{"compound": "In1 La2 Zn2", "space_group": "P4/mbm", "system": "neutral point defect La(i), supercell of 30 atoms", "method": "MS-PBEl", "mean density of states in a window of roughly ±0.4 eV centred on EF [states/eV per atom]": 0.775}
{"compound": "Ni2 Si2 Zr1", "space_group": "I4/mmm", "system": "point defect Ag(Zr), sublattice concentration 1/5", "method": "HSE06", "mean density of states in a window of roughly ±0.4 eV centred on EF [states/eV per atom]": 0.357}
{"compound": "Ag1 Cu9 Pd2 Sn4", "space_group": "Pm", "system": "point defect Ni(Cu) (site 3 of 9), sublattice concentration 1/18", "method": "HSE06", "mean density of states in a window of roughly ±0.4 eV centred on EF [states/eV per atom]": 0.249}
{"compound": "Ag1 Zn4", "space_group": "C2/m", "system": "neutral point defect V(Ag), supercell of 30 atoms", "method": "r2SCAN", "mean density of states in a window of roughly ±0.4 eV centred on EF [states/eV per atom]": 0.266}
{"compound": "Hf1 Zn3 Zr12", "space_group": "P4/mmm", "system": "neutral point defect V(Zr) (site 2 of 5), supercell of 32 atoms", "method": "optB88-vdW", "mean density of states in a window of roughly ±0.4 eV centred on EF [states/eV per atom]": 1.095}
{"compound": "Y5Zn2Bi", "space_group": "I4/mcm", "system": "neutral Y vacancy (12-fold site), 32-atom cell", "method": "r2SCAN", "mean density of states in a window of roughly ±0.4 eV centred on EF [states/eV per atom]": 0.788}
{"compound": "Ag8 In2 Sn1", "space_group": "P-1", "system": "neutral point defect Sn(In), supercell of 33 atoms", "method": "HSE06", "mean density of states in a window of roughly ±0.4 eV centred on EF [states/eV per atom]": 0.245}
{"compound": "Ir3Fe4", "space_group": "I4/mmm", "method": "r2SCAN", "mean density of states in a window of roughly ±0.4 eV centred on EF [states/eV per atom]": 0.710, "spin polarisation in the vicinity of the Fermi level [%]": -3.32, "maximum spin magnetic moment on a single atom [μB]": 3.133}
{"compound": "CaCoNiGe2", "space_group": "I-4m2", "system": "neutral Ge interstitial, 25-atom cell", "method": "r2SCAN", "mean density of states in a window of roughly ±0.4 eV centred on EF [states/eV per atom]": 0.452, "spin polarisation in the vicinity of the Fermi level [%]": 0.99, "net spin magnetic moment per cell [μB]": 5.011, "maximum spin magnetic moment on a single atom [μB]": 1.104}
{"compound": "B1 Ge3 V5", "space_group": "P63/mcm", "system": "point defect Cr(V) (8-fold site), sublattice concentration 1/20", "method": "HSE06", "mean density of states in a window of roughly ±0.4 eV centred on EF [states/eV per atom]": 0.509}
{"compound": "As1 Pt5 Tl1", "space_group": "P4/mmm", "system": "neutral point defect V(Pt) (12-fold site), supercell of 28 atoms", "method": "vdW-DF-C09", "mean density of states in a window of roughly ±0.4 eV centred on EF [states/eV per atom]": 0.283}
{"compound": "MgFePd6", "space_group": "P4/mmm", "method": "TM", "mean density of states in a window of roughly ±0.4 eV centred on EF [states/eV per atom]": 0.816, "spin polarisation in the vicinity of the Fermi level [%]": -13.65, "maximum spin magnetic moment on a single atom [μB]": 3.258}